## wurtzite-type AlN with magnesium substituted on 16.7% and zirconium on 16.7% of the cation sites, (0001) film, 0% biaxial strain, one Al32Mg8Zr8N48 SQS, single-domain
DFT-LDA results
remark: not checked against measurements
piezoelectric stress constant e33: 2.62 C m⁻²
piezoelectric stress constant e31: -0.76 C m⁻²
piezoelectric stress constant e15: -0.34 C m⁻²
e31,f: -2.31 C m⁻²

## freestanding ZrO2 membrane with (011) faces and 8 cation layers, derived from the polar oIII polymorph (Pca2_1), polar c direction, ε∥ = -1.5% (biaxial), each 37 Å² cell carrying 1 extra OH⁻ on its positive surface and 1 extra H⁺ on its negative surface
HSE06 on r2SCAN+rVV10 geometries results
remark: not checked against measurements; sensitive to the arrangement of H
electron potential energy in vacuum outside the positive polar surface minus that outside the negative one: 1.05 eV

## EtNH2 adsorbed on bare C54-TiSi2(001), undissociated, 0.64 molecules/nm²
r2SCAN+rVV10 results
remark: the thin slab distorts; the surface is metastable, as it has a lower form
surface deformation energy: 0.06 eV
energy cost of distorting the adsorbate from its free geometry to its adsorbed geometry: 0.01 eV
interaction energy of the deformed adsorbate and surface: -1.62 eV
nonlocal correlation contribution to the adsorption energy (dispersion): -0.24 eV

## reaction C2H6* → C2H5* + H* on Si-terminated ZrSi2(021) (axes c < a < b)
RPBE//rev-vdW-DF2 results
remark: the barrier may be too low, as DFT didn't follow the whole path; the reactant is unbound in this method, so this means little
forward activation barrier from the adsorbed reactant: 1.54 eV

## C dangling bond (three Si back bonds) near the interface of SiO2 with the polar faces of 4H-SiC, 0.8 Å into the 4H-SiC from interface 2, the C face, (000-1), of 4H-SiC against SiO2, total charge 0, reaction: C-H + H2O → C-OH + H2
HSE06 hybrid DFT results
remark: one path at one site in one model; an end point may not be fully relaxed; not checked against measurements
reactant-state energy measured from the neutral passivated site and a gas-phase H2O molecule at infinite separation: 1.14 eV

## the gas-phase protolysis Co(acac)2 + HCl → Co(acac)Cl + Hacac, Hacac: acetylacetone (enol), acac: acetylacetonate
r2SCAN-D4//ωB97X-D3(BJ) results
remark: the same calculation in ωB97M-V missed its lab check on activation energies; the saddle lies below the separated products
Δ‡H at 298 K (quartet path, vs. separated reactants): -2.3 kJ mol⁻¹

## substrate-free HfO2 film 3 cation layers thick, cut parallel to the (001) plane of the monoclinic P21/c crystal, clean surface
one-shot HSE06 on r2SCAN+rVV10 orbitals and geometries results
remark: this method missed its lab check; it may have no barrier to the lower form; only metastable; the k-mesh can miss a band edge
IP (bulk VBM, higher-vacuum-level side): 8.59 eV
ionisation potential from the bulk valence band maximum at the lower-vacuum-level face: 8.36 eV

## NH3 adsorbed on silicon (100)-(2×1) terminated with one H per dimer atom, undissociated, 0.85 molecules/nm²
RPA+rSE@PBEsol//r2SCAN+rVV10 results
remark: not checked against measurements
adsorption energy, negative when adsorption is favourable: -0.28 eV

## gas-phase ligand exchange Pt(MeCp)(CH3)3 + Si2H6 → PtH(MeCp)(CH3)2 + CH3SiH2SiH3
ωB97X-D3(BJ) results
entropy of the singlet transition state relative to the separated reactants at 298 K and 1 bar: -187.4 J/(mol K)
ZPE contribution to ΔH‡ relative to the separated reactants on the singlet surface: 5.3 kJ mol⁻¹

## substitutional Cl on Ru sites at the RuAl(110)/TiN(111) interface (Ti-terminated TiN), 1 solute per 1.64 nm², 13:21 surface unit cell match, twist angle 11.3°, TiN strain 1.7% and -1.2%
r2SCAN meta-GGA results
remark: this method missed its lab check; an idealized interface, with no sites tried inside the TiN; the conductor would break within itself first
change in Griffith work of interfacial separation per solute atom (Rice-Wang, negative if embrittling), solute on the TiN fracture surface: -4.69 eV
ΔW_sep (solute on the TiN fracture surface): -0.46 J/m2

## Zn_Al near the a-Al2O3/a-InGaZn4O7 interface, a-Al2O3 side, 5.2 Å from interface 1, site with 4 O nearest neighbors
HSE06 hybrid DFT results
remark: one site in one model
net spin magnetic moment in charge state 0: 1 Bohr magnetons
shortest interatomic distance from the Zn atom to a bonded neighbour, O, charge state 0: 1.877 Å
q_IAO(Zn), charge state 0: 1.56 e
maximum Hirshfeld spin moment on a single atom (O), charge state 0: 0.49 Bohr magnetons

## the Lu vacancy on Si-terminated CrB-type LuSi(110), ideal cut, lowest-energy termination
RPBE results
remark: the same calculation in r2SCAN missed its lab check on pure metals' adatoms; its lowest form is 2 × Si vacancy plus Lu vacancy plus 2 × Si adatom; a lower path may exist; a lower form of the defect may exist; uses lower magnetic states in which it wasn't relaxed
hopping barrier along [001]: 1.91 eV
activation energy for diffusion along [001] (formation + migration), stoichiometric crystal at 300 °C: 3.19 eV
migration energy barrier Em along [001] with respect to the path's lowest metastable configuration: 1.20 eV
activation energy for migration across [001]: 3.81 eV
effective diffusion barrier across [001], formation energy plus migration barrier, stoichiometric crystal at 300 °C: 5.10 eV
ETS − E(unreconstructed defect) for migration across [001]: 3.11 eV

## porous organosilicate glass (SiCOH) with two methyl groups to three Si (modelled as Si27C18O45H54), reaction Si-O + HBr → Si-Br + H-O of one molecule with one Si-O bond, at one 1.64 Å bond picked for a low transition state, with the attacked Si bonded to 3 O and 1 C, and the leaving O to 2 Si at an angle of 133° to the bond
r2SCAN+rVV10 results
remark: the glass is a bond-switching model
change in zero-point energy on forming the prereaction complex from the gas-phase molecule and the empty glass: 0.05 eV
ZPE correction to the reaction energy (from the gas-phase molecule and pristine glass): 0.12 eV

## uncovered (110) face of molybdenum, Br atom (bonded to Hf, and to 3 Mo of the surface; one of 2 alike) of intact adsorbed HfBr4, at a coverage of 0.89/nm²
PBEsol ΔSCF on r2SCAN+rVV10 geometries results
remark: its lab check passed, but had no case like this; partly dissociated, with a bond stretched by over 18%
Fermi-referenced Br 3d5/2 XPS binding energy calibrated to a single measured peak: 69.97 eV

## the gas-phase dissociative ionization e⁻ + ZnHF → ZnF + H⁺ + 2 e⁻
B2GP-PLYP-D3(BJ)//ωB97X-D3(BJ) results
remark: not checked against measurements
0 K thermochemical limit for the reaction: 16.93 eV

## amorphous form of AlOF, reaction Al(Me2amd)3* → Al vacancy + Al(Me2amd)3(g) (Me2amd = N,N'-dimethylacetamidinate) at a top Al atom (originally bonded to 4 F and 2 O), restructured surface, 1.39 nm² supercell
rev-vdW-DF2//r2SCAN+rVV10 results
remark: not checked against measurements; a state may be metastable; one site of one small amorphous model
energy change on desorption of the etch product: 3.18 eV